Calculated properties

SRO (Cmcm, #63)
functional: DFT-r2SCAN
formation energy: -2.02 eV per atom

Mn3Cr2Sb(PO4)6 (P1, #1)
functional: r²SCAN+U
formation energy: -2.25 eV per atom

TlCoCrF6 (Cm, #8)
functional: r²SCAN+U
formation energy: -2.60 eV per atom

Y5Ir2Pd (I4/mcm, #140)
functional: DFT-r2SCAN
formation energy: -0.77 eV per atom